First-principles data

PtGe₁₃Si₁₇P [No. 1] | DFT (r2SCAN) | plasma frequency 1.55 eV | rms Fermi velocity 3.61 ×10⁵ m/s | resistivity times mean free path 80.3 ×10⁻¹⁶ Ω m² | lowest plasma frequency 0.72 eV | highest plasma frequency 2.38 eV | resistivity times mean free path along best axis 36.0 ×10⁻¹⁶ Ω m²
Tl2CeAs2O6 [C2/m] | r²SCAN+rVV10 | volume 17 Å³/atom
Ti₆C₂O₃N [No. 12] | DFT (r2SCAN) | interband ε2 (0.5 eV) 28 | interband ε2 (0.75 eV) 9.7 | interband ε2 (1 eV) 5.5 | interband ε2 (1.25 eV) 11 | interband ε2 (1.5 eV) 13 | interband ε2 (2 eV) 14
AgCd₂AlSe₄ [No. 121] | r²SCAN+rVV10 | shear modulus 15.8 GPa | Young's modulus 43.3 GPa | Poisson ratio 0.37 | density 5.33 g/cm³ | hydrostatic bulk modulus 57.3 GPa | universal anisotropy index 1.1
SrCoC [No. 14] | DFT (r2SCAN) | resistivity times mean free path along worst axis 249 ×10⁻¹⁶ Ω m²
Fe₂ScOsO₈ [No. 65] | r²SCAN+U | electron mass (along c) 0.80 m_e | electron mass (along b) 1.3 m_e | electron mass (along a) 2.5 m_e
SrCoSn₂ [No. 63] | DFT (r2SCAN) | states at the Fermi level per eV per atom of its element (Sr 4d) 0.28 | states at the Fermi level per eV per atom of its element (Co 3d) 0.62 | states at the Fermi level per eV per atom of its element (Sn 5s) 0.021 | states at the Fermi level per eV per atom of its element (Sn 5p) 0.30
Heusler ScAu₂In | DFT (r2SCAN) | reflectance (450 nm) 47 % | reflectance (550 nm) 60 % | reflectance (633 nm) 65 % | reflectance (650 nm) 66 %